{"formula": "CsCl-type ZrCu", "xc": "r2SCAN", "density of states within about 0.2 eV of the Fermi level [states/eV per atom]": 1.365, "mean Fermi velocity [10⁵ m/s]": 2.933}
{"formula": "tetragonal AgMg2SrSi", "sg": "I4mm", "xc": "LDA", "density of states within about 0.2 eV of the Fermi level [states/eV per atom]": 0.394}